DFT results

1. ZrHf4Co (P4/mmm): SevenNet-l3i5 (machine-learned potential) V/N 20.1 A^3/atom
2. Ta4V2Ge5 (Ibam, no. 72): HSE12 V/N 15.2 A^3/atom
3. Mo4WAl (C2/m): DFT-HSE06 V/N 15.3 A^3/atom
4. Mg2PtPd3 (Cmmm, no. 65), +1.5% biaxial strain in the (001) plane: DFT-r2SCAN V/N 15.5 A^3/atom